First-principles data

Calculations on Ba2CaCuMn2F14 [C2/c, no. 15] (temperature: 300 K) with r2SCAN+U yield a lattice thermal conductivity within one 100 nm grain (a) of 0.96 W/(m K), a lattice thermal conductivity within one 100 nm grain (b) of 1.2 W/(m K) and a lattice thermal conductivity within one 100 nm grain (c) of 1.1 W/(m K). Calculations on CoGa2Se4 [I-4, no. 82] (temperature: 300 K) with r2SCAN meta-GGA yield a lattice thermal conductivity within one 100 nm grain (a) of 4.3 W/(m K), a lattice thermal conductivity within one 100 nm grain (b) of 4.3 W/(m K) and a lattice thermal conductivity within one 100 nm grain (c) of 5.5 W/(m K). With r2SCAN meta-GGA, we obtain for SrHCl [P4/nmm] (at 300 K) a lattice thermal conductivity within one 100 nm grain (a) of 3.9 W/(m K), a lattice thermal conductivity within one 100 nm grain (b) of 3.9 W/(m K) and a lattice thermal conductivity within one 100 nm grain (c) of 2.6 W/(m K). With r2SCAN meta-GGA, we obtain for CaTiN2 [Pmmn, no. 59] (temperature: 300 K) a lattice thermal conductivity within one 100 nm grain (a) of 5.8 W/(m K), a lattice thermal conductivity within one 100 nm grain (b) of 7.3 W/(m K) and a lattice thermal conductivity within one 100 nm grain (c) of 5.2 W/(m K).